Calculated properties

Pb4Mg4S7Se (Cm, no. 8), (100) in-plane biaxial strain of -1% by PBEsol => CBM effective mass 0.72 m0
ordered Cd0.25Zn0.75S (P3m1, no. 156), (0001) in-plane biaxial strain of -1.5% by PBEsol => CBM effective mass 0.17 m0
beta-Si3N4 (P63/m), -0.5% uniaxial strain along [0001] by LDA => CBM effective mass 0.49 m0; vs expt.: Si3N4 (amorphous): electron mass 0.5 m_e (film, approximate value)
B2NP (P-6m2, no. 187), at 1.5 gigapascals by GFN1-xTB (tight binding) (remark: doubtful: it relaxed to a cell whose proportions differ from the given one's by over 8%) => CBM effective mass 0.92 m0
sodium lutetium sulfide (R-3m, no. 166), strained +3.6% in shear between [1-100] and [11-20] by PBE (remark: doubtful) => CBM effective mass 0.52 m0
ScIn2AlO6 (R3, no. 146), [0001] axis strained uniaxially by -1% by PBE => CBM effective mass 0.31 m0
SrPbTi2O6 (P4/mmm, no. 123), biaxially strained by +2% in the (001) plane, cell otherwise fixed by r2SCAN+rVV10 => CBM effective mass 0.69 m0
In2Ga3Al3N8 (Pm), -3% biaxial strain in the (001) plane by r²SCAN => CBM effective mass 0.23 m0